LDA gives Al (starting from the I4/mmm structure) a K_0 of 84 GPa. Experimentally, Al (Fm-3m) has a bulk modulus of 75 GPa (pure, soft). GGA-PBEsol predicts that Al2CoRu in Fm-3m, No. 225 has a K_0 of 206 GPa. EAM (force field) predicts that Pd5CoFe4 in P4/mmm, No. 123 has a K_0 of 178 GPa. GGA-PBEsol gives wurtzite SiGe in P63mc a K_0 of 82 GPa. PET-OMat-S (machine-learned potential) predicts that GaAlBi2 in R3m has a K_0 of 36 GPa. rigid-ion Morse (force field) gives thortveitite-type Er2Si2O7 a K_0 of 148 GPa. PBE+D3(BJ) gives PtHfS4 in P2/m, No. 10 a K_0 of 42 GPa. GGA-PBE gives cubic VC a K_0 of 307 GPa. PET-OMat-S (machine-learned potential) gives TiZrVN3 in P3m1, No. 156 a K_0 of 245 GPa. GGA-PBE predicts that GaScCu2O4 in P-3m1, No. 164 has a K_0 of 138 GPa. MACE-MPA-0 (machine-learned potential) gives FeGeSSe in Pmc21, No. 26 (remark: not the ground state) a K_0 of 39 GPa. SevenNet-0 (machine-learned potential) predicts that Ni3Co3Fe2 in Pmmm, No. 47 has a K_0 of 155 GPa. LDA gives PbSi5 in P3m1, No. 156 a K_0 of 79 GPa. PET-MAD-S 1.6 (machine-learned potential) predicts that Ta2SiGe in Pmmm, No. 47 has a K_0 of 175 GPa. MEAM (force field) predicts that CoFeNi2 in Pmm2, No. 25 has a K_0 of 203 GPa. PET-OMat-S (machine-learned potential) gives fcc Fe (remark: not the ground state) a K_0 of 106 GPa. Experimentally, it has a bulk modulus of 127 GPa (fcc, zero-pressure term of linear pressure fit, synchrotron X-ray diffraction).